| Crystal | Space group | Case | Method | Remark | Net moment [μB/atom] | measured |
|---|---|---|---|---|---|---|
| FeVSb2O8F2 | P-1, #2 | on the lattice of FeVP2O8F2 | HSE06 hybrid DFT | - | 0.2 | - |
| Cr2NbVO8 | Pmmm, #47 | on the lattice of Ti2NbVO8 | BLYP | - | 0.5 | - |
| Hf2TaFe4Ge4 | Immm, #71 | - | DFT (PBEsol) | - | 0.4 | - |
| MnFeAu4Zn2 | P4/mmm, #123 | - | DFT (PBEsol) | - | 0.9 | - |
| Hf2Re3Fe | R-3m, #166 | - | optPBE-vdW | - | 0.4 | - |
| AgMnS2 | P6_3/mmc, #194 | - | HSE06 hybrid DFT | - | 0.5 | - |
| Fe2PdPtTe8 | C2/m, #12 | +1% biaxial strain in the (001) plane | r2SCAN meta-GGA | doubtful: the cells may be in different spin or electronic states, so their differences needn't come from the stated change | 0.3 | - |
| Mn3Sn | P6_3/mmc, #194 | - | HSE12s | - | 2.9 | - |
| Fe4PtMn4 | I4/mmm | - | r2SCAN meta-GGA | - | 3.0 | - |
| RbNiF6 | R-3m | on the lattice of RbPdF6 | optPBE-vdW | - | 0.1 | - |
| MnCu4Al5 | P4/mmm, #123 | - | DFT (PBEsol) | - | 0.1 | - |
| Ti2ZrMoSe8 | C2/m, #12 | +1.5% biaxial strain in the (100) plane | HSE06 hybrid DFT | - | 0.2 | - |
| MnAg5Al | P4/mmm, #123 | - | HSE12 | - | 0.0 | - |
| Co3CuAl4 | Pmmm | on the lattice of Rh3CuAl4 | DFT (PBEsol) | - | 0.1 | - |
| GdSH | P4/nmm, #129 | - | B3PW91 | - | 2.3 | - |
| Co4Ni5Pt | Amm2 | +1.8% shear strain between [100] and [001] | DFT (PBEsol) | - | 1.0 | - |
| GaPdMn2N | P4/mmm, #123 | - | optB88-vdW+SOC | not the ground state | 0.8 | - |
| Co3PtCu4 | P2/m, #10 | - | DFT (PBEsol) | - | 0.6 | - |
| fergusonite gadolinium orthoniobate | - | +1% uniaxial strain along [010] | PBE0 | - | 1.2 | - |
| full-Heusler TiFe2Si | - | on the lattice of TiFe2Ge | DFT-LDA | - | 0.0 | - |
| CoPt7 | Fm-3m, #225 | +2% biaxial strain in the (001) plane | DFT-LDA | doubtful | 0.4 | - |
| FeCoPt2Ni2 | P-6m2 | at 4 GPa | DFT (PBEsol) | - | 1.1 | - |
| Co3As | Pm-3n | - | DFT (PBEsol) | - | 1.0 | - |
| Mn2FeCo4Ni5 | Pmm2, #25 | +3% biaxial strain in the (001) plane | DFT (PBEsol) | - | 1.3 | - |
| HfFe2 | Fd-3m, #227 | on the lattice of HfMo2 | PBEsol+SOC | - | 1.3 | unstrained HfFe2 (MgCu2 type, Fd-3m): saturation moment per atom 0.973 μB |
| VTi2Pt2S10 | P-3m1, #164 | - | SCAN+rVV10 | - | 0.1 | - |
| VTe2 (vanadium(IV) telluride) | P6_3mc, #186 | - | MS-PBEl | - | 0.5 | - |
| V2IrNi2Si4 | P3m1, #156 | - | rMS-RPBEl | - | 0.2 | - |
| Ti2MnAu2CoAl2 | P-4m2, #115 | - | DFT (PBEsol) | doubtful | 0.0 | - |
| MgVF6 | C2/m, #12 | +1% biaxial strain in the (100) plane | DFT (PBEsol) | - | 0.1 | - |
| CoPb2 | C2/m, #12 | - | DFT (PBEsol) | - | 0.3 | - |
| RaCrS2 | P4/nmm, #129 | spins ferromagnetic | HSE06 hybrid DFT | - | 1.0 | - |